Computed values

At the r²SCAN+U and HSE06 level, KMnCl3 (space group #62) shows a wavenumber ν̃ of the most intense IR line of 133 1/cm, an IIR of the strongest band of 126 km/mol, a total IR intensity of 920 km/mol and a highest longitudinal-optic (LO) polar mode frequency of 284 1/cm.
At the r²SCAN + SOC level, electrons as charge carriers in NH4AgMoS4 (space group #82) (remark: The undoped crystal's own electrons and holes change the coefficient by 10 μV/K or more up to 10¹⁸ per cm³ at 900 K, and the second set's often at heavier doping and lower temperature too. Those values hang on the gap, and on giving electrons and holes the same relaxation time. r2SCAN usually makes a gap too narrow. HSE06 gives these bands a gap of 2.02 eV) shows a maximum power factor divided by relaxation time at 300 K of 8.9 ×10¹⁰ W/(m K² s), a maximum power factor divided by relaxation time at 600 K of 24 ×10¹⁰ W/(m K² s) and a maximum power factor divided by relaxation time at 900 K of 31 ×10¹⁰ W/(m K² s).
At the PBEsol + SOC level, rocksalt ScSb (space group #225) shows a plasma frequency ωp of 3.0 eV, a ⟨v_F²⟩^(1/2) of 0.67 ×10⁶ m/s, a logarithmic average phonon frequency ω_log of 17 meV, a root-mean-square phonon energy ħω_2 weighted by electron–phonon coupling of 22 meV, a product λ⟨ω²⟩ of electron-phonon coupling strength and mean-square phonon energy of 56 meV² and a phonon energy at which the cumulative electron-phonon coupling λ(ω) reaches half its total of 26 meV.
At the DFT (r2SCAN) level, Cu2CdSiTeS3 (space group #8) (remark: signs depend on the cell's orientation) shows a linear electrooptic coefficient r51 (electronic only) of -1.90 pm/V, a linear electrooptic coefficient r13 (electronic only) of -1.89 pm/V, a linear electrooptic coefficient r11 (electronic only) of -1.15 pm/V, a linear electrooptic coefficient r31 (electronic only) of -0.82 pm/V, a linear electrooptic coefficient r53 (electronic only) of -0.83 pm/V and a linear electrooptic coefficient r33 (electronic only) of -1.14 pm/V.
At the r²SCAN + SOC level, orthorhombic LaRhO3 (remark: The undoped crystal's own electrons and holes change the coefficient by 10 μV/K or more up to 10¹⁸ per cm³ at 600 K and up to 10¹⁹ at 900 K, and the second set's often at heavier doping and lower temperature too. Those values, of which some even have their sign reversed, hang on the gap, and on giving electrons and holes the same relaxation time. r2SCAN usually makes a gap too narrow. HSE06 gives these bands a gap of 2.12 eV) shows a Sa (undoped, 600 K) of -474 μV/K, a Sa (undoped, 900 K) of -379 μV/K, an intrinsic b-axis thermopower at 600 K of 326 μV/K, an intrinsic b-axis thermopower at 900 K of 70 μV/K, a Sc (undoped, 600 K) of -452 μV/K and a Sc (undoped, 900 K) of -382 μV/K.
At the DFT (r2SCAN) level, RbCu3S2 (space group C2/m) shows an rms vibrational amplitude of rubidium along a single axis at T = 298 K of 0.130 Å, an rms vibrational amplitude of copper along a single axis at T = 298 K of 0.144 Å and an rms vibrational amplitude of sulfur along a single axis at T = 298 K of 0.114 Å.
According to DFT (r2SCAN), TiSnO4 (space group #8) has a highest longitudinal-optic (LO) polar mode frequency of 811 1/cm.
At the DFT (r2SCAN) level, K3CoO2 (space group #62) shows a ΔEf of -1.22 eV per atom.
At the DFT (r2SCAN) level, AuInS (space group #14) shows an electronic part of the relative permittivity (εel) of 12.4, an ionic dielectric constant of 6.15, an optical index n of 3.52, an optical anisotropy Δn of 1.186, a normal-incidence reflectance below the band gap of 0.311 and an αe of 13.1 Å³ per formula unit.
At the r²SCAN + SOC level, hole transport in K2Mg(CO3)2 (space group #166) shows a Seebeck coefficient at 600 K and a carrier concentration of 1e+18 cm⁻³ of 702 μV/K, a Seebeck coefficient at 600 K and a carrier concentration of 1e+19 cm⁻³ of 504 μV/K, a Seebeck coefficient at 600 K and a carrier concentration of 1e+20 cm⁻³ of 307 μV/K and a Seebeck coefficient at 600 K and a carrier concentration of 1e+21 cm⁻³ of 122 μV/K.
According to DFT (r2SCAN), CaGe2NbO7 (space group #5) has a mean vibrational wavenumber of the Ca sublattice of 207 1/cm, a mean vibrational wavenumber of the Ge sublattice of 298 1/cm, a mean vibrational wavenumber of the Nb sublattice of 233 1/cm and a mean vibrational wavenumber of the O sublattice of 452 1/cm.
At the r²SCAN+rVV10 level, InSbSe (space group #8) (remark: without LO-TO splitting) shows a highest optical phonon frequency at Γ of 202 1/cm.